DFT results

Compound; Case; Method; Defect formation enthalpy ΔHf [eV]
AlN; neutral N vacancy defect, -1.5% biaxial (0001) strain, 36-atom supercell, N-rich conditions; PET-OMat-S (machine-learned potential); 4.42